{"formula": "zirconium vanadium nitride (Zr₃₁VN₃₂)", "sg": "Pm3̄m", "xc": "r²SCAN", "enthalpy of formation [eV per atom]": -1.91}
{"formula": "samarium hafnium oxide (Sm₂Hf₂O₇)", "sg": "Fd3̄m", "xc": "HSE06", "enthalpy of formation [eV per atom]": -3.66}
{"formula": "bismuth copper telluride (BiCuTe₂)", "sg": "Pnma", "xc": "r2SCAN+D4", "enthalpy of formation [eV per atom]": -0.14, "measured": "BiCuTe2 (phase not stated): formation enthalpy -61.3 kJ/mol (298 K, EMF)"}
{"formula": "intermetallic Sc₂Mg₃Co", "sg": "P4/mmm", "xc": "r²SCAN", "enthalpy of formation [eV per atom]": -0.16}
{"formula": "sodium thallium iodide (Na₆TlI₈)", "sg": "Fm3̄m", "xc": "r2SCAN+rVV10", "enthalpy of formation [eV per atom]": -1.25}
{"formula": "Sr₂₄Nb₁₅O₆₀(AsO₄)", "sg": "R3m", "xc": "r²SCAN", "enthalpy of formation [eV per atom]": -3.10}
{"formula": "intermetallic W₁₅Mo₁₆Pd", "sg": "F4̄3m", "xc": "r²SCAN", "enthalpy of formation [eV per atom]": 0.03}
{"formula": "HgZn₇P₈Se₈S₁₆", "sg": "C2", "xc": "r2SCAN+D4", "enthalpy of formation [eV per atom]": -0.45}